When InSb in C2/m, #12 is calculated with PBEsol+D3, the density of states N(E) averaged over approximately E<sub>F</sub> ± 0.2 eV is 0.527 states/eV per atom and the average Fermi velocity is 11.45 10⁵ m/s.